harmonic transition-state theory on RPBE//rev-vdW-DF2 gives SiHCl₃* → SiCl₃* + H* on F-precovered, Si-terminated NbSi₂(101̄2) (16.3 F/nm²) (1.53 nm² cell) (remark: the surface itself rearranges; the layer has a lower arrangement that the search missed; the barrier may be too high, as the path starts above the reactants' lowest state; the layer rearranges into a higher form than its reference, and a lower one may exist; may include a further rebuilding of the surface; may be too fast, as any rise to the separated fragments isn't counted; the reactant is unbound in this method, so this means little) a log10 of the forward rate constant in s⁻¹ (200 °C) of -38.0, a log10 of the forward rate constant in s⁻¹ (300 °C) of -29.3 and a log10 of the forward rate constant in s⁻¹ (400 °C) of -23.2.
DFT-r2SCAN predicts that an O atom (bonded to 3 In and 1 Zn; 2.89 Å from the defect) at an O vacancy (charge 0; the missing O was bonded to 2 In, 1 Ga and 1 Zn; nearest metals Zn at 1.5 Å, Ga at 1.7 Å, In at 2.2 Å, In at 2.7 Å and In at 3.2 Å) in amorphous indium gallium zinc oxide with an atomic ratio of In:Ga:Zn = 3:2:1 (remark: such values missed their lab check; a learned potential made the glass) has a quadrupole coupling C_Q of ¹⁷O of -1.83 MHz and a field-gradient asymmetry η of 0.73.
r2SCAN-D4//ωB97X-D3(BJ) gives the gas-phase dissociative electron attachment e⁻ + VCl3(NEt2) → VCl3 + NEt2⁻ (remark: not checked against measurements) a thermochemical threshold energy at 0 K of 2.33 eV.
r2SCAN with semicore states gives an In atom (bonded to 7 O at 2.15 to 2.50 Å) in amorphous oxide of In and Zn in the atomic ratio 2:1 (defect-free, quenched sample 4) (remark: such values missed their lab check, which had only other elements; a learned potential made the glass) a quadrupole coupling C_Q of ¹¹⁵In of 151 MHz.
LAK on r2SCAN geometries predicts that a Zn atom (bonded to 4 O; 3.46 Å from the defect) at an O vacancy (charge 0; the missing O was bonded to 4 Zn; nearest metals Zn at 1.3 Å, Zn at 1.7 Å, Zn at 1.8 Å, Zn at 2.9 Å and Zn at 3.5 Å) in amorphous Ga-Zn oxide (Ga:Zn = 1:5) (remark: such values missed their lab check; a learned potential made the glass) has a quadrupole coupling C_Q of ⁶⁷Zn of 12.8 MHz.
r2SCAN+rVV10//rev-vdW-DF2 gives the reaction Rh(acac)(CO)2* → Rh(CH3C(O)CHC(CH2)O)(CO)2* + H* on Rh(211) precovered with 7.9 O per nm² (1.78 nm² cell, acac: acetylacetonate) (remark: the same calculation in rev-vdW-DF2 missed its lab check on clean surfaces' barriers; the layer rearranges into a higher form than its reference, and a lower one may exist; the slab's lower magnetic state isn't used; it binds differently on the clean surface) an energy of the transition state less that on the clean surface, both relative to the gas of 3.18 eV.
LAK on r2SCAN geometries gives an O atom (of a hydroxyl; neighbours Ga at 1.88 Å (which has 4 O), Ga at 1.88 Å (4 O); H at 1.015 Å; 1.01 Å from the defect) at interstitial H (charge +1; as a hydroxyl; nearest metals Ga at 2.4 Å, Ga at 2.6 Å, Zn at 2.6 Å, Ga at 2.6 Å and Zn at 3.2 Å) in amorphous oxide of Ga and Zn in the atomic ratio 2:1 (remark: such values missed their lab check; a learned potential made the glass) a quadrupole coupling C_Q of ¹⁷O of 6.39 MHz and a field-gradient asymmetry η of 0.45.
HISS predicts that a silicon dangling bond (three carbon neighbors) with added sulfur near the interface between SiO₂ and the polar faces of 4H-SiC (0.8 Å into the 4H-SiC from interface 1, the Si face, (0001), of 4H-SiC against SiO2) (remark: one site in one model; a lower structure may be missing; the passivant also bonds to other atoms; its rebonding leaves an atom further out short of a bond; the same calculation in HSE06 missed its lab check) has a transition level above valence band of 4H-SiC (0/-1) of 1.81 eV.